1. tetragonal Si$_{2}$BAs in I-42d, (101)-oriented surface, a half layer of Si termination above As, from the bulk band edges: r²SCAN conduction band minimum below the vacuum level 4.69 eV
2. orthorhombic MgTe$_{2}$O$_{5}$ in Pbcn: r²SCAN Te–O nearest-neighbor distance 1.86 Å, Mg–O nearest-neighbor distance 2.08 Å
3. orthorhombic SnSr$_{2}$S$_{4}$ in Ama2, F-on-S substitution (F$_\text{S}$), 4b site (0.25, 0.07, 0.81): r²SCAN+rVV10 with HSE06 band edges (+/−) charge transition level above the VBM 2.19 eV, (+/−) charge transition level below the CBM 1.42 eV
4. PdSe2O5 in C2/c, F on O's site, site 8f at 0.13 0.23 0.13, in equilibrium with the phases into which the crystal would decompose: r²SCAN+rVV10 with HSE06 band edges ΔE$_{f}$(q = +1) with the Fermi energy at the VBM -0.23 eV, ΔE$_{f}$(q = 0) with the Fermi energy at the VBM 1.41 eV, ΔE$_{f}$(q = -1) with the Fermi energy at the VBM 3.45 eV